Simulation summary

Calculations on Ta2NiMo6 (C2/m) with PBEsol yield a density of states within about 0.2 eV of the Fermi level of 0.935 states/eV per atom.
Calculations on W4Cr5 (P-3m1, #164) with LDA yield a density of states within about 0.2 eV of the Fermi level of 0.656 states/eV per atom.
With LDA, we obtain for Ga4AuPt3Sr2 (P-4m2, #115) (remark: doubtful) a density of states within about 0.2 eV of the Fermi level of 0.490 states/eV per atom.
Calculations on Au4Zn4Ge (I4/mmm) (on the lattice of Au4Ag4Ge) with r2SCAN+SOC yield a density of states within about 0.2 eV of the Fermi level of 0.290 states/eV per atom.